First-principles data

crystal & symmetry & system & method & remark & result \\
\hline
AgAl$_{3}$Ni$_{2}$ & No. 123 & neutral antisite Ni on the Ag sublattice (NiAg), 24-atom cell & DFT (LDA) & - & density of states within about 0.4 eV of the Fermi level 0.370 states/eV per atom \\
CoFe$_{3}$P$_{4}$ & No. 6 & Ni incorporated on the Co sublattice (NiCo), 1 in 4 & DFT-r2SCAN & doubtful & density of states within about 0.4 eV of the Fermi level 0.321 states/eV per atom; net spin moment of the cell 3.433 μB; largest spin moment on one atom 1.234 μB \\
Ge$_{3}$In$_{2}$N$_{8}$Zn$_{3}$ & No. 35 & - & DFT-HSE06 & - & density of states within about 0.4 eV of the Fermi level 0.023 states/eV per atom \\
Zr3Ta4C7 & P-1 & neutral Zr vacancy (site 2 of 2), 42-atom cell & r²SCAN+SOC & - & density of states within about 0.4 eV of the Fermi level 0.258 states/eV per atom \\
GeSiC & I-4m2 & P substituting for Si, 1 in 10 & DFT-PBEsol & - & density of states within about 0.4 eV of the Fermi level 0.168 states/eV per atom \\
MgLaSb2 & P4/nmm & neutral La interstitial, 64-atom cell & BLYP & - & density of states within about 0.4 eV of the Fermi level 0.476 states/eV per atom \\
Ga$_{3}$LaNi & No. 107 & Al incorporated on the Ga sublattice (AlGa) (6-fold site), 1 in 15 & DFT-r2SCAN & - & density of states within about 0.4 eV of the Fermi level 0.470 states/eV per atom \\
LaScNi4 & P6/mmm & - & vdW-DF-cx & - & density of states within about 0.4 eV of the Fermi level 0.887 states/eV per atom; spin polarisation near the Fermi level -3.96 %; largest spin moment on one atom 0.158 μB \\